r2SCAN gives orthorhombic LuPdGa₂ (112) [Cmcm] a surface energy per unit area of 1.38 J/m2.
HSE06, as a correction to r2SCAN+rVV10 gives monoclinic Ba₂W₂N₅ (111) [C2/m] a HSE06 ionisation potential (IP) of 2.94 eV and a HSE06 electron affinity of 2.27 eV.
HSE06 gives orthorhombic SrNb₈O₁₄ [Pbam] a magnetic moment per atom of 0.00 μ_B/atom.
r2SCAN predicts that orthorhombic Mg₂AgGa₃ (101) [Pmm2] has a surface energy per unit area of 0.70 J/m2.
r2SCAN predicts that the (012) surface of DyTaN2 [Pnma] has a work function of 2.80 eV.
r2SCAN+rVV10 predicts that monoclinic Pb₂AsTe₄ [C2/m] has a magnetic moment per atom of 0.00 μ_B/atom.
r2SCAN gives hexagonal SrCu₄Al₆ [P6̄m2] a mean formation energy of a set of vacancies of 1.11 eV.
r2SCAN predicts that MnGe2Se4 [R-3m] has a K0 of 33 GPa.
When Co3Sn2S2 (R-3m) is measured, the Curie temperature is 172 K (rhombohedral). r2SCAN linear response, Monte Carlo gives Co3Sn2S2 [R-3m] (transition: Curie) a Curie point from linear-response theory of 102 K.
r2SCAN gives trigonal Li₅Bi [P3̄m1] a shear modulus of 24 GPa and an E-modulus of 53 GPa.
As measured, SrY2O4 (Pnma) has a density of 5.28 g/cm³ (polycrystal, 298 K, 98.8% dense, geometric measurement). r2SCAN+rVV10 gives CaFe2O4-type SrY₂O₄ a ρ_calc of 5.40 g/cm3, a formation energy ΔEcp relative to the most competing phases of -20 meV/atom and an energy of cohesion of 6.84 eV per atom.
r2SCAN gives orthorhombic Cu₂GeTeSe₂ [Imm2] an average volume per atom of 23.3 Å^3/atom.
r2SCAN gives orthorhombic CeNiGa₂ [Cmmm] an average volume per atom of 18.9 Å^3/atom.
HSE06 gives rhombohedral Rh₃InSnSe₂ [R3̄m] a calculated Eg (direct) of 0.50 eV and a calculated electronic band gap Eg with SOC included of 0.18 eV.
r2SCAN gives Ag2ZnSiS4 [Pc] a CB to CB+1 separation ΔE at the CBM k-point of 1.11 eV, a minimum splitting between the top two valence bands near the VBM of 0.19 eV, a hole effective mass in the lightest direction of 0.93 m₀, a largest principal effective mass of holes of 1.64 m₀, a splitting between the spin-up and spin-down valence band maxima of 0.00 eV and a vertical energy spacing from the valence band edge to the next band below of 0.31 eV.
r2SCAN predicts that orthorhombic ScIrGe [Pnma] has a magnetic moment per atom of 0.00 μ_B/atom.
PBEsol predicts that rhombohedral Ta₂V₃Mn [R3̄m] has a shear modulus of 98 GPa and an E-modulus of 257 GPa.
r2SCAN predicts that orthorhombic DyPdCd₂ (010) [Cmcm] has a work function of 3.39 eV.
an optimally tuned hybrid (PBE-based, with a spin-orbit correction) gives triclinic RbTlS₄ [P1] a min. direct gap minus Eg (optimally tuned hybrid DFT) of 0.24 eV.
r2SCAN predicts that monoclinic Y₂MnSi₂ (201̄) [C2/m] has a work function of 2.79 eV.
r2SCAN+U gives CuMoO₄-III (001) a surface energy per unit area of 0.39 J/m2.
HSE06 gives orthorhombic GdO(NO₂) [Cmme] a calculated Eg (direct) of 3.71 eV and a calculated electronic band gap Eg with SOC included of 3.71 eV.
r2SCAN predicts that velikite (Cu₂HgSnS₄) has a shear modulus of 25 GPa and an E-modulus of 66 GPa.
r2SCAN predicts that hexagonal Ca₅Ru₁₉P₁₂ [P6̄2m] has a K0 of 201 GPa.